Formula & System & Method & Remark & Result \\
\hline
slab model of the monoclinic ZrO₂ (111) surface (P21/c, free-standing, 5 cation layers) & 1 O replaced by 2 Cl apiece on each surface per 49 Å² cell & one-shot HSE06 on r2SCAN+rVV10 orbitals and geometries & not checked against measurements; the k-mesh can miss a band edge & ionization energy (IE) on the side with the higher vacuum energy 8.58 eV; surface ionization potential on the side where the vacuum level lies lower 8.20 eV; E_vac − E_CBM at the surface with the higher vacuum level 3.84 eV; electron affinity (EA) on the lower-vacuum-level side 3.47 eV; calculated energy gap (counting any surface states) 4.74 eV \\
vacuum-separated HfO₂ (101) slab containing 12 cation planes and constructed from the non-centrosymmetric orthorhombic structure (space group Pca2_1) & P ∥ c, 3 H₂O(ads) per face and 1 H⁺ transferred (+ face → − face) per 36 Å² cell & one-shot HSE06 on r2SCAN+rVV10 orbitals and geometries & not checked against measurements; some molecules are loosely bound and turn easily; sensitive to the arrangement of H; the k-mesh can miss a band edge & ionization energy at the positive polar face 7.58 eV; ionization energy of the negative polar surface 6.40 eV; Eea (positively polarised face) 2.09 eV; electron affinity of the negative polar surface 0.91 eV; calculated energy gap (counting any surface states) 5.49 eV \\
vacuum-separated Hf₀.₅Zr₀.₅O₂ (001) slab containing 4 cation planes and constructed from the non-centrosymmetric orthorhombic structure (space group Pca2_1) & each surface loses 2 O per 26 Å² cell and gains 2 F per atom lost, polar direction c, Hf and Zr ordered in alternate layers, face polarities refer to the film as cut & HSE06 on r2SCAN+rVV10 geometries & not checked against measurements; the film left that phase as it relaxed, and what it became depends on the search; the k-mesh can miss a band edge & ionization energy at the positive polar face 8.63 eV; ionization energy of the negative polar surface 8.63 eV; Eea (positively polarised face) 2.91 eV; electron affinity of the negative polar surface 2.91 eV; calculated energy gap (counting any surface states) 5.73 eV \\